Relaxed structures from a DFT study of O on S's site at the perfect screw dislocation in ZnS (F-43m)

They can include metastable forms and reference structures, such as a clean host or a free molecule. Learned potentials proposed many of the starting structures, and made any amorphous part.

The defect in the dipole's cell (OS287Zn288), relaxed in r2SCAN:
576
Lattice="20.1315 -18.6379 1.9058 19.5898 18.6379 -1.9058 0 0 15.2456" pbc="T T T"
Zn 13.953 9.656 -0.682
Zn 27.17 9.736 -0.747
S 16.248 5.781 -0.565
Zn 24.916 6.633 -0.63
S 24.961 8.962 -0.6
S 13.95 11.984 -0.635
S 22.7 5.854 -0.492
S 18.39 8.832 -0.495
Zn 20.555 9.696 -0.503
S 20.55 12.024 -0.393
Zn 16.144 12.759 -0.436
Zn 22.743 12.825 -0.431
Zn 18.501 6.479 -0.293
S 16.104 15.084 -0.187
S 22.698 15.155 -0.203
Zn 18.281 15.897 -0.132
S 1.881 -0.388 0.165
Zn 37.178 0.349 0.247
Zn 4.061 0.425 0.216
Zn 25.152 -2.661 0.271
S 34.993 -0.464 0.335
Zn 11.923 -2.742 0.398
S 8.474 -0.348 0.408
S 4.033 2.75 0.443
S 29.671 -3.431 0.544
Zn 32.725 3.445 0.635
Zn 6.223 3.539 0.617
Zn 30.497 0.353 0.747
S 6.23 5.868 0.665
Zn 29.659 -5.764 0.778
S 30.514 2.681 0.838
S 32.706 5.783 0.782
Zn 8.44 6.614 0.885
Zn 10.636 9.718 0.949
Zn 28.274 6.61 1.018
Zn 9.79 -5.766 1.126
S 10.661 2.684 1.065
S 12.865 5.786 1.12
S 28.281 8.946 1.129
Zn 10.64 0.357 1.158
S 26.062 5.862 1.237
S 15.062 8.882 1.234
S 7.586 -6.564 1.307
Zn 12.871 3.449 1.268
Zn 26.074 3.534 1.287
Zn 15.068 6.547 1.279
Zn 23.822 9.689 1.32
S 9.81 -3.433 1.361
S 17.336 2.755 1.443
O 19.468 5.814 1.393
Zn 21.393 6.513 1.375
S 21.62 8.868 1.389
Zn 17.264 9.662 1.366
Zn 31.785 -2.745 1.506
S 28.33 -0.35 1.496
S 23.885 2.754 1.462
Zn 19.474 3.767 1.479
S 17.251 11.989 1.467
S 23.845 12.035 1.451
Zn 19.438 12.795 1.524
Zn 5.292 -2.668 1.635
S 15.155 -0.427 1.572
S 21.735 -0.361 1.742
Zn 17.341 0.411 1.658
Zn 23.92 0.433 1.689
Zn 21.578 15.932 1.731
S 19.394 15.122 1.751
S 19.662 -3.498 2.059
Zn 15.264 -2.74 2.073
Zn 21.843 -2.684 2.081
S 5.171 -0.361 2.104
S 38.304 -0.422 2.122
Zn 0.766 0.388 2.093
S 26.283 -3.447 2.225
Zn 19.749 -15.156 2.319
S 17.517 -6.631 2.345
Zn 19.706 -5.827 2.287
S 13.093 -3.547 2.308
Zn 28.453 -2.621 2.295
Zn 33.846 0.307 2.291
Zn 7.341 0.45 2.317
S 17.556 -15.958 2.365
S 19.743 -12.824 2.426
Zn 21.939 -12.025 2.439
S 21.94 -9.691 2.423
Zn 17.521 -8.963 2.444
S 24.131 -6.563 2.359
Zn 15.321 -12.084 2.53
Zn 24.138 -8.897 2.491
Zn 13.106 -5.865 2.55
Zn 26.334 -5.785 2.472
S 31.668 -0.521 2.501
S 33.83 2.65 2.509
S 7.339 2.769 2.534
S 15.324 -9.751 2.576
S 28.563 -9.688 2.682
S 30.766 -6.584 2.732
Zn 31.596 6.58 2.715
Zn 29.395 3.481 2.789
S 9.551 5.819 2.821
Zn 10.896 -8.919 2.861
Zn 9.543 3.484 2.925
S 29.388 5.816 2.892
S 11.744 8.916 2.885
S 10.903 -6.583 2.984
Zn 11.76 6.581 3
Zn 18.493 6.483 3.063
Zn 24.91 6.627 3.135
Zn 13.953 9.656 3.123
Zn 27.168 9.734 3.059
Zn 32.97 -5.875 3.165
Zn 6.456 -5.804 3.244
S 11.812 -0.515 3.214
S 13.979 2.658 3.205
S 27.191 2.767 3.181
S 16.238 5.783 3.165
S 22.695 5.847 3.229
S 18.39 8.833 3.234
S 24.96 8.958 3.206
S 13.95 11.983 3.177
Zn 16.172 3.453 3.321
Zn 20.555 9.696 3.294
S 32.948 -3.559 3.407
Zn 8.586 -2.627 3.421
Zn 13.988 0.316 3.426
Zn 27.198 0.45 3.399
S 20.56 2.785 3.364
Zn 22.766 3.522 3.364
S 20.549 12.024 3.415
Zn 16.143 12.76 3.378
Zn 22.741 12.824 3.377
S 6.417 -3.462 3.492
Zn 35.121 -2.77 3.644
S 18.441 -0.398 3.592
S 25.027 -0.355 3.613
Zn 20.61 0.444 3.602
S 16.104 15.084 3.626
S 22.697 15.155 3.606
Zn 18.281 15.898 3.679
Zn 18.55 -2.72 3.941
S 16.373 -3.535 3.997
S 22.965 -3.465 4.015
S 1.882 -0.386 3.976
Zn 4.061 0.426 4.027
Zn 25.152 -2.662 4.082
S 34.992 -0.463 4.148
Zn 37.177 0.349 4.059
S 20.863 -15.921 4.211
S 20.819 -6.597 4.205
Zn 16.407 -5.86 4.246
Zn 23.012 -5.796 4.243
Zn 11.922 -2.741 4.208
S 8.471 -0.352 4.219
Zn 16.438 -15.193 4.293
Zn 23.053 -15.119 4.258
S 23.052 -12.787 4.347
Zn 18.629 -12.062 4.338
S 18.632 -9.729 4.347
Zn 20.827 -8.93 4.321
S 4.033 2.751 4.254
S 16.432 -12.858 4.419
S 25.251 -9.665 4.414
S 14.217 -6.648 4.444
S 27.454 -6.557 4.411
S 29.67 -3.431 4.357
Zn 32.724 3.444 4.447
Zn 6.224 3.54 4.428
Zn 25.25 -11.999 4.463
Zn 14.213 -8.977 4.494
S 6.23 5.869 4.477
Zn 27.458 -8.895 4.561
Zn 29.658 -5.764 4.592
Zn 30.497 0.353 4.559
S 32.704 5.782 4.593
S 12.005 -9.722 4.735
S 30.513 2.681 4.65
Zn 8.441 6.613 4.698
Zn 28.264 6.608 4.823
Zn 10.638 9.718 4.761
Zn 9.789 -5.767 4.935
S 10.663 2.684 4.875
S 12.89 5.787 4.922
S 28.279 8.945 4.937
Zn 10.638 0.356 4.968
S 26.046 5.867 5.028
S 15.071 8.877 5.035
S 7.585 -6.566 5.116
Zn 12.873 3.45 5.079
Zn 26.07 3.539 5.094
S 19.467 5.814 5.122
Zn 15.11 6.548 5.062
Zn 17.281 9.623 5.146
Zn 23.861 9.733 5.131
S 9.808 -3.433 5.17
Zn 21.659 6.603 5.177
S 21.668 8.939 5.196
Zn 31.784 -2.745 5.319
S 28.329 -0.349 5.309
S 17.286 2.686 5.253
S 23.879 2.754 5.267
Zn 19.481 3.488 5.295
S 17.259 11.965 5.265
S 23.861 12.066 5.263
Zn 19.437 12.792 5.334
Zn 5.291 -2.668 5.446
S 15.129 -0.456 5.381
S 21.725 -0.36 5.535
Zn 17.313 0.358 5.47
Zn 23.912 0.43 5.497
Zn 21.577 15.931 5.541
S 19.394 15.12 5.562
S 19.661 -3.502 5.868
Zn 15.256 -2.762 5.885
Zn 21.84 -2.683 5.884
S 5.17 -0.36 5.914
S 38.304 -0.421 5.934
Zn 0.766 0.389 5.904
S 26.281 -3.446 6.038
Zn 19.749 -15.156 6.13
Zn 19.705 -5.83 6.097
S 13.084 -3.557 6.12
Zn 28.452 -2.62 6.107
Zn 33.845 0.306 6.104
Zn 7.34 0.45 6.127
S 17.556 -15.958 6.177
S 19.743 -12.824 6.237
S 21.94 -9.692 6.234
S 17.516 -6.633 6.155
S 24.131 -6.563 6.171
Zn 15.32 -12.085 6.341
Zn 21.939 -12.025 6.251
Zn 17.521 -8.965 6.255
Zn 24.138 -8.898 6.303
Zn 26.334 -5.784 6.285
S 31.667 -0.522 6.313
S 33.829 2.649 6.321
S 7.34 2.769 6.345
S 15.323 -9.752 6.386
Zn 13.102 -5.873 6.361
S 28.565 -9.688 6.494
S 30.766 -6.585 6.544
Zn 31.593 6.578 6.525
Zn 29.392 3.481 6.6
S 9.56 5.819 6.629
Zn 10.894 -8.923 6.671
Zn 9.545 3.483 6.736
S 29.383 5.817 6.699
S 11.753 8.914 6.695
S 10.899 -6.587 6.794
Zn 11.773 6.578 6.803
Zn 13.964 9.65 6.933
Zn 27.181 9.741 6.873
Zn 32.971 -5.877 6.978
S 11.806 -0.52 7.026
S 13.972 2.652 7.018
S 27.186 2.771 6.989
S 16.176 5.776 7.008
Zn 24.966 6.637 6.966
S 24.977 8.969 7.019
S 13.956 11.978 6.986
Zn 6.472 -5.788 7.055
Zn 16.17 3.442 7.138
S 22.767 5.85 7.082
Zn 18.372 6.564 7.057
S 18.373 8.895 7.078
Zn 20.564 9.702 7.109
S 32.948 -3.561 7.219
Zn 8.592 -2.621 7.231
Zn 13.982 0.311 7.237
Zn 27.193 0.452 7.209
S 20.584 2.725 7.217
Zn 22.775 3.521 7.173
S 20.553 12.033 7.227
Zn 16.152 12.749 7.179
Zn 22.744 12.833 7.19
S 6.423 -3.45 7.302
S 18.438 -0.415 7.405
S 25.021 -0.354 7.422
Zn 20.621 0.396 7.432
S 16.106 15.077 7.434
S 22.699 15.162 7.418
Zn 35.121 -2.771 7.457
Zn 18.281 15.897 7.49
S 16.369 -3.543 7.809
S 22.961 -3.465 7.823
Zn 18.547 -2.733 7.754
S 1.881 -0.386 7.787
Zn 4.061 0.426 7.838
Zn 25.148 -2.661 7.893
Zn 37.177 0.349 7.87
S 20.864 -15.92 8.023
S 20.818 -6.598 8.016
Zn 11.921 -2.744 8.02
S 34.993 -0.464 7.959
S 8.47 -0.349 8.031
Zn 16.437 -15.193 8.105
Zn 23.054 -15.118 8.069
Zn 18.628 -12.063 8.15
Zn 20.826 -8.93 8.133
Zn 16.405 -5.867 8.058
Zn 23.01 -5.796 8.053
S 4.034 2.752 8.065
S 16.43 -12.858 8.23
S 23.052 -12.786 8.159
S 18.631 -9.73 8.159
S 25.252 -9.664 8.227
S 27.454 -6.556 8.223
S 29.67 -3.431 8.17
Zn 6.225 3.54 8.239
Zn 25.251 -11.997 8.275
Zn 14.212 -8.981 8.306
S 14.214 -6.653 8.255
Zn 32.722 3.444 8.259
S 6.236 5.87 8.287
Zn 27.459 -8.895 8.373
Zn 29.659 -5.765 8.405
Zn 30.494 0.354 8.371
S 32.701 5.782 8.405
S 12.003 -9.724 8.546
S 30.51 2.682 8.462
Zn 8.45 6.613 8.507
Zn 28.284 6.612 8.641
Zn 10.645 9.714 8.572
Zn 9.794 -5.764 8.747
S 10.659 2.682 8.688
S 12.867 5.782 8.746
Zn 10.637 0.354 8.781
S 28.286 8.948 8.752
S 7.591 -6.559 8.929
Zn 12.869 3.445 8.892
Zn 26.075 3.54 8.91
S 26.074 5.868 8.86
Zn 15.074 6.547 8.906
S 15.067 8.878 8.858
Zn 23.867 9.736 8.942
S 9.809 -3.431 8.982
S 19.464 5.819 9.009
Zn 21.659 6.611 8.994
S 21.671 8.943 9.01
Zn 17.266 9.655 8.989
Zn 31.784 -2.747 9.132
S 28.325 -0.347 9.119
S 17.284 2.681 9.067
S 23.884 2.754 9.084
Zn 19.473 3.488 9.113
S 17.256 11.986 9.089
S 23.862 12.069 9.074
Zn 19.441 12.797 9.146
S 15.128 -0.458 9.192
Zn 5.294 -2.664 9.257
Zn 17.314 0.352 9.28
Zn 23.914 0.43 9.312
S 21.733 -0.375 9.365
S 19.396 15.124 9.374
Zn 21.578 15.935 9.354
S 19.66 -3.507 9.682
Zn 15.255 -2.763 9.696
Zn 21.843 -2.695 9.703
S 5.17 -0.357 9.726
S 38.303 -0.422 9.745
Zn 0.766 0.389 9.715
S 26.278 -3.444 9.849
Zn 19.749 -15.156 9.941
Zn 19.704 -5.834 9.91
S 13.084 -3.558 9.932
Zn 28.449 -2.619 9.917
Zn 33.846 0.304 9.915
Zn 7.34 0.452 9.94
S 17.556 -15.958 9.988
S 19.743 -12.823 10.049
S 21.939 -9.69 10.046
S 17.515 -6.636 9.968
S 24.127 -6.559 9.984
Zn 21.939 -12.024 10.062
Zn 17.52 -8.967 10.067
Zn 24.137 -8.894 10.114
Zn 26.332 -5.782 10.095
S 31.667 -0.523 10.123
S 33.829 2.648 10.132
Zn 15.317 -12.086 10.152
S 15.322 -9.754 10.199
Zn 13.105 -5.873 10.173
S 7.339 2.771 10.157
S 28.57 -9.689 10.304
Zn 31.596 6.579 10.341
S 30.771 -6.588 10.355
Zn 29.393 3.483 10.414
S 9.559 5.819 10.447
Zn 10.9 -8.92 10.484
Zn 9.544 3.484 10.55
S 29.387 5.818 10.523
S 11.752 8.913 10.511
S 10.902 -6.585 10.607
Zn 11.771 6.577 10.632
Zn 27.182 9.742 10.685
Zn 32.978 -5.881 10.789
S 11.807 -0.52 10.838
S 13.972 2.651 10.83
S 27.188 2.772 10.806
S 16.178 5.774 10.836
Zn 24.967 6.638 10.784
S 24.977 8.97 10.831
Zn 13.963 9.648 10.756
S 13.957 11.976 10.803
Zn 6.474 -5.785 10.867
S 22.769 5.852 10.9
Zn 18.374 6.565 10.947
S 18.372 8.896 10.906
Zn 20.563 9.702 10.926
S 32.95 -3.564 11.03
Zn 8.593 -2.619 11.044
Zn 13.983 0.31 11.049
Zn 27.194 0.453 11.023
S 20.585 2.726 11.035
Zn 16.17 3.441 10.954
Zn 22.776 3.523 10.988
S 20.553 12.033 11.04
Zn 16.152 12.746 11.008
Zn 22.744 12.833 11.002
S 6.424 -3.448 11.114
S 18.439 -0.415 11.217
S 25.021 -0.351 11.239
S 22.699 15.162 11.23
Zn 35.125 -2.779 11.268
Zn 20.621 0.399 11.251
S 16.107 15.075 11.251
Zn 18.282 15.896 11.303
S 16.369 -3.543 11.621
S 22.959 -3.457 11.646
Zn 18.547 -2.732 11.566
S 1.881 -0.384 11.599
Zn 4.061 0.427 11.65
Zn 25.149 -2.658 11.707
Zn 37.177 0.347 11.682
S 20.864 -15.92 11.834
S 20.817 -6.595 11.83
Zn 11.922 -2.744 11.832
S 34.994 -0.47 11.77
S 8.473 -0.347 11.843
Zn 16.437 -15.194 11.916
Zn 23.054 -15.118 11.88
Zn 20.826 -8.928 11.945
Zn 16.406 -5.866 11.87
Zn 23.009 -5.79 11.868
S 4.033 2.752 11.876
S 16.43 -12.858 12.041
S 23.053 -12.786 11.969
Zn 18.628 -12.063 11.962
S 18.631 -9.729 11.971
S 25.252 -9.664 12.036
S 27.455 -6.556 12.032
S 29.671 -3.431 11.978
Zn 25.252 -11.997 12.083
Zn 14.213 -8.98 12.119
S 14.215 -6.652 12.068
Zn 32.724 3.444 12.07
Zn 6.223 3.541 12.051
S 6.23 5.87 12.098
Zn 27.46 -8.895 12.181
Zn 29.66 -5.765 12.212
Zn 30.496 0.353 12.181
S 32.706 5.782 12.217
S 30.513 2.681 12.272
Zn 8.441 6.614 12.318
S 12.005 -9.723 12.36
Zn 10.639 9.718 12.382
S 10.663 2.685 12.501
Zn 28.27 6.611 12.461
Zn 9.795 -5.763 12.559
Zn 10.641 0.357 12.593
S 12.889 5.786 12.569
S 28.281 8.947 12.566
S 7.592 -6.558 12.74
Zn 12.874 3.449 12.706
Zn 26.074 3.543 12.725
S 26.054 5.871 12.691
S 15.071 8.874 12.681
S 9.809 -3.43 12.795
Zn 15.11 6.544 12.75
Zn 21.662 6.605 12.81
S 21.668 8.941 12.824
Zn 17.279 9.62 12.835
Zn 23.861 9.735 12.752
Zn 31.784 -2.747 12.94
S 28.329 -0.35 12.928
S 17.286 2.685 12.881
S 23.882 2.759 12.9
Zn 19.479 3.491 12.928
S 19.469 5.819 12.898
S 17.259 11.962 12.913
S 23.862 12.068 12.885
S 15.13 -0.456 13.004
Zn 19.438 12.79 12.96
Zn 5.294 -2.664 13.069
Zn 17.313 0.358 13.091
Zn 23.914 0.435 13.128
S 21.723 -0.345 13.198
S 19.395 15.118 13.187
Zn 21.578 15.93 13.167
S 19.66 -3.496 13.497
Zn 15.256 -2.761 13.507
Zn 21.838 -2.672 13.522
S 5.17 -0.357 13.538
Zn 0.766 0.388 13.528
S 38.304 -0.423 13.557
Zn 19.705 -5.826 13.723
S 13.084 -3.557 13.743
S 26.281 -3.446 13.659
Zn 28.452 -2.621 13.728
Zn 33.846 0.305 13.725
S 17.556 -15.959 13.8
Zn 19.749 -15.157 13.753
S 17.516 -6.631 13.781
S 24.13 -6.561 13.794
Zn 7.341 0.452 13.751
S 19.743 -12.824 13.86
Zn 21.939 -12.025 13.872
S 21.94 -9.691 13.857
Zn 17.521 -8.962 13.88
Zn 24.138 -8.897 13.925
Zn 26.334 -5.784 13.906
S 31.668 -0.522 13.934
S 33.83 2.649 13.943
Zn 15.321 -12.084 13.964
S 15.324 -9.752 14.011
Zn 13.104 -5.873 13.985
S 7.339 2.77 13.968
S 28.565 -9.688 14.115
S 30.768 -6.585 14.164
Zn 29.396 3.481 14.224
Zn 31.598 6.58 14.15
Zn 10.896 -8.921 14.297
S 9.551 5.82 14.254
S 29.39 5.816 14.33
S 11.744 8.917 14.319
S 10.9 -6.585 14.42
Zn 9.543 3.484 14.36
Zn 11.758 6.582 14.432
Zn 32.972 -5.876 14.598
S 13.98 2.657 14.643
S 27.192 2.768 14.615
Zn 6.473 -5.787 14.678
S 11.814 -0.517 14.652
S 32.949 -3.56 14.84
Zn 27.198 0.449 14.832
Zn 16.173 3.453 14.77
Zn 22.774 3.53 14.798
S 6.424 -3.449 14.926
Zn 8.594 -2.62 14.856
Zn 13.991 0.316 14.864
S 20.564 2.799 14.886
S 18.442 -0.394 15.031
S 25.027 -0.355 15.047
Zn 35.122 -2.771 15.077
Zn 20.609 0.457 15.082
S 16.372 -3.532 15.433
Zn 18.549 -2.714 15.38
S 22.963 -3.462 15.452
S 20.863 -15.922 15.646
S 20.819 -6.595 15.64
Zn 16.438 -15.193 15.727
Zn 23.053 -15.119 15.692
Zn 16.407 -5.858 15.682
Zn 23.011 -5.794 15.677
S 23.052 -12.787 15.781
Zn 18.63 -12.062 15.773
S 18.632 -9.728 15.782
S 25.251 -9.665 15.847
Zn 20.827 -8.928 15.756
S 27.454 -6.557 15.844
S 16.432 -12.858 15.853
Zn 25.25 -11.998 15.896
Zn 14.214 -8.977 15.93
S 14.217 -6.648 15.879
Zn 27.458 -8.895 15.993
S 12.006 -9.722 16.171
